Calculated properties

| crystal | space group | system | theory | remark | result |
|---|---|---|---|---|---|
| wurtzite AlN | #186 | Mg–vacancy defect pair (Mg_Al–V_Al), most stable configuration on the diffusion path | HSE | the pair may not be bound; a rival form or path lies close; not checked against measurements | lowest principal value of the force dipole tensor at defect charge q = -4, Fermi level at the top of the valence band (positive when it dilates the crystal) -10.7 eV; elastic dipole P_mid (intermediate eigenvalue, positive for outward expansion of the crystal), charge -4, EF = VBM 35.3 eV; P_max(q = -4, EF = E_VBM), largest eigenvalue of the elastic dipole tensor (positive = expansion) 36.1 eV |
| monoclinic HfO2 | P21/c | Si on Hf's site next to interstitial O, in its lowest form at each charge | DD-r²SCAN | the supercell may bias an open shell's anisotropy; not checked against measurements | lowest principal value of the force dipole tensor at defect charge q = +1, Fermi level at the top of the valence band (positive when it dilates the crystal) -9.8 eV; elastic dipole P_mid (intermediate eigenvalue, positive for outward expansion of the crystal), charge +1, EF = VBM -4.2 eV; P_max(q = +1, EF = E_VBM), largest eigenvalue of the elastic dipole tensor (positive = expansion) 12.6 eV |
| hexagonal GaN | - | K incorporated on the Ga sublattice, most stable configuration of each charge state | DD-r²SCAN | not checked against measurements | lowest principal value of the force dipole tensor at defect charge q = -1, Fermi level at the top of the valence band (positive when it dilates the crystal) 18.4 eV; elastic dipole P_mid (intermediate eigenvalue, positive for outward expansion of the crystal), charge -1, EF = VBM 18.7 eV; P_max(q = -1, EF = E_VBM), largest eigenvalue of the elastic dipole tensor (positive = expansion) 21.5 eV |
| 4H-SiC | - | Ta in an interstitial position, most stable configuration on the diffusion path | HSE | a rival form or path lies close; the supercell may bias an open shell's anisotropy; not checked against measurements | algebraically smallest eigenvalue of Pij, the elastic dipole tensor, in the 0 charge state (positive if the crystal expands) 23.4 eV; median of the three elastic dipole tensor eigenvalues for the defect with charge 0 (positive when the crystal tends to expand) 27.9 eV; largest eigenvalue of the defect force-dipole tensor at charge 0 (positive when the defect expands the lattice) 30.2 eV |
| diamond cubic Si | - | substitutional Co impurity, most stable configuration of each charge state | r²SCAN | - | lowest principal value of the force dipole tensor at defect charge q = -1, Fermi level at the top of the valence band (positive when it dilates the crystal) -8.2 eV; elastic dipole P_mid (intermediate eigenvalue, positive for outward expansion of the crystal), charge -1, EF = VBM -1.2 eV; P_max(q = -1, EF = E_VBM), largest eigenvalue of the elastic dipole tensor (positive = expansion) -1.2 eV |
| α-quartz SiO2 | #154 | As–B defect pair (As_Si–B_Si), most stable configuration of each charge state | HSEsol | the supercell may bias an open shell's anisotropy; not checked against measurements | lowest principal value of the force dipole tensor at defect charge q = +1, Fermi level at the top of the valence band (positive when it dilates the crystal) -6.5 eV; elastic dipole P_mid (intermediate eigenvalue, positive for outward expansion of the crystal), charge +1, EF = VBM -3.8 eV; P_max(q = +1, EF = E_VBM), largest eigenvalue of the elastic dipole tensor (positive = expansion) -3.3 eV |
| β-Ga2O3 | C2/m | Li on Ga's site next to N on O's site, in its lowest form at each charge | DD-r²SCAN | the supercell may bias an open shell's anisotropy; not checked against measurements | lowest principal value of the force dipole tensor at defect charge q = +1, Fermi level at the top of the valence band (positive when it dilates the crystal) 3.4 eV; elastic dipole P_mid (intermediate eigenvalue, positive for outward expansion of the crystal), charge +1, EF = VBM 6.9 eV; P_max(q = +1, EF = E_VBM), largest eigenvalue of the elastic dipole tensor (positive = expansion) 9.6 eV |
| monoclinic ZrO2 | #14 | vacancy–H defect pair (V_O–H_i), most stable configuration of each charge state | HSE | not checked against measurements | lowest principal value of the force dipole tensor at defect charge q = -1, Fermi level at the top of the valence band (positive when it dilates the crystal) -5.6 eV; elastic dipole P_mid (intermediate eigenvalue, positive for outward expansion of the crystal), charge -1, EF = VBM -0.7 eV; P_max(q = -1, EF = E_VBM), largest eigenvalue of the elastic dipole tensor (positive = expansion) 6.9 eV |
| InGaZnO4 | #10 | Sn incorporated on the In sublattice, cation-ordered supercell, global-minimum configuration found per charge state | HSE | not checked against measurements | lowest principal value of the force dipole tensor at defect charge q = +1, Fermi level at the top of the valence band (positive when it dilates the crystal) -4.0 eV; elastic dipole P_mid (intermediate eigenvalue, positive for outward expansion of the crystal), charge +1, EF = VBM -2.3 eV; P_max(q = +1, EF = E_VBM), largest eigenvalue of the elastic dipole tensor (positive = expansion) 4.0 eV |
| β-Si3N4 | P63/m | vacancy of Si, in its lowest form at each charge | HSE | the supercell may bias an open shell's anisotropy; not checked against measurements | lowest principal value of the force dipole tensor at defect charge q = -1, Fermi level at the top of the valence band (positive when it dilates the crystal) -10.6 eV; elastic dipole P_mid (intermediate eigenvalue, positive for outward expansion of the crystal), charge -1, EF = VBM 0.7 eV; P_max(q = -1, EF = E_VBM), largest eigenvalue of the elastic dipole tensor (positive = expansion) 3.5 eV |
| corundum (Al2O3) | - | Cl–vacancy defect pair (Cl_O–V_O), most stable configuration of each charge state | HSE | the pair may not be bound; the supercell may bias an open shell's anisotropy; not checked against measurements | lowest principal value of the force dipole tensor at defect charge q = +2, Fermi level at the top of the valence band (positive when it dilates the crystal) 10.6 eV; elastic dipole P_mid (intermediate eigenvalue, positive for outward expansion of the crystal), charge +2, EF = VBM 19.9 eV; P_max(q = +2, EF = E_VBM), largest eigenvalue of the elastic dipole tensor (positive = expansion) 33.4 eV |
| C54-TiSi2 | - | Y incorporated on the Ti sublattice | RPBE | not checked against measurements | minimum principal component of the elastic dipole tensor (positive = expansive) 11.1 eV; second-largest principal component of the elastic dipole tensor (positive if the defect expands the lattice) 13.4 eV; P1 (elastic dipole principal values ordered P1 ≥ P2 ≥ P3, positive for dilatation of the crystal) 16.8 eV |